Simulation summary

Compound  Symmetry  Case  Theory  Remark  Result
Cs2K2AgAuSb2  P-1  -  r²SCAN  -  hole effective mass (harmonic mean over directions) 3.165 m_0; highest Gamma-point phonon wavenumber of the calculated cell 187.3 cm^-1; ΔH_mix relative to CsKAgSb (P21/m) and CsKAuSb (P21/m) 0.222 meV per atom
In6SeS3  Pm, #6  -  PET-OMAD-S (machine-learned potential)  -  GH 14.53 GPa; Young's modulus E in the Hill approximation 38.86 GPa; highest Gamma-point phonon wavenumber of the calculated cell 205.9 cm^-1; ΔH_mix relative to In3Se2 (R-3m) and In3S2 (R-3m) 2.991 meV per atom; VRH Poisson's ratio 0.337; polycrystalline longitudinal elastic wave velocity vl 3.159 km/s
NaRhS2  P-3m1  -  PET-OMAD-S (machine-learned potential)  -  volume 17.6 Å3/atom
As2ZrO5  Cmc2_1, #36  -  LC-ωPBE  -  calculated minimum vertical band gap 9.064 eV
RbK2TaSe4  I-42m, #121  -  MACE-MPA-0 (machine-learned potential)  -  volume 38.4 Å3/atom
trinickel nitride  P6_322, #182  -  r²SCAN  -  DOS near EF (about ±0.2 eV) 0.566 states/eV per atom
Ti2B  R3m  -  r²SCAN  -  phonon contribution to the basal-plane electrical resistivity at 300 K 50.81 μΩ-cm; phonon contribution to the c-axis resistivity at 300 K 271.4 μΩ-cm; electron-phonon interaction constant lambda 0.705; electron mean free path at 300 K 3.101 nm
Al4NAs3  Amm2, #38  +1% biaxial strain in the (010) plane  HSE06  without LO-TO splitting  maximum zone-center phonon frequency (no LO-TO splitting) 561 cm^-1
Hf3Ti2In  Cmmm  -  r²SCAN+rVV10  -  DOS near EF (about ±0.2 eV) 1.111 states/eV per atom
Cs2AuCdI  P4/nmm  at 6 GPa  PET-OMat-S (machine-learned potential)  -  lowest optical phonon frequency at Γ (imaginary shown as negative) 14.21 cm^-1
Ta2Se3  P2_1/m, #11  +2.4% biaxial strain in the (100) plane, other dimensions held  r²SCAN  without LO-TO splitting  maximum zone-center phonon frequency (no LO-TO splitting) 270 cm^-1
TiNbCo6  P4/mmm, #123  -  PBEsol  -  elastic stiffness c13 178.8 GPa; elastic stiffness c33 274.1 GPa; elastic stiffness c44 133.6 GPa; maximum local spin moment 1.256 Bohr magnetons; VRH Poisson's ratio 0.309; polycrystalline longitudinal elastic wave velocity vl 6.223 km/s
RuPt2  I4/mmm, #139  -  PBEsol  -  ρ0λ within the basal plane 4.093 10⁻¹⁶ Ω m²; ρ0λ along c 6.182 10⁻¹⁶ Ω m²
hcp cobalt metal  P6_3/mmc, #194  -  EAM (force field)  without LO-TO splitting  maximum zone-center phonon frequency (no LO-TO splitting) 320 cm^-1
NaRuF6  R-3, #148  -  PBEsol  doubtful: it relaxed to a cell whose proportions differ from the given one's by over 8%  electron effective mass m* 6.64 m_0
Cs2SnClBr5  I4mm  -  r²SCAN  -  electron effective mass m* 0.44 m_0
Sc3BiSeTe5  Cm  +1% biaxial strain in the (100) plane  M05-2X  -  calculated minimum vertical band gap 3.610 eV
BaSrZrS4  P2_1/m, #11  -  HSE06  -  calculated minimum vertical band gap 3.312 eV
Hg2AlGa3Se4  Cm, #8  -  PBEsol  doubtful: the cells may differ in a second way, such as a distortion that only some of them made, so their differences needn't come from the stated change  calculated energy band gap 1.20 eV
Ag2GaAlS4  I-4, #82  -  PET-OMAD-S (machine-learned potential)  -  ΔHf -0.64 eV atom⁻¹
LaTlSSe  P-6m2, #187  -  optB88-vdW  -  hole effective mass (harmonic mean over directions) 0.381 m_0
HgZnS2  Pna2_1, #33  +2% biaxial strain in the (001) plane  PBEsol  -  volume 22.6 Å3/atom
NbVRuC  P-3m1  -  MACE-MPA-0 (machine-learned potential)  -  ΔHf -0.36 eV atom⁻¹
SrCaMgAsP  Cmc21  -  r²SCAN+D3(BJ)-ATM  -  hole effective mass (harmonic mean over directions) 0.400 m_0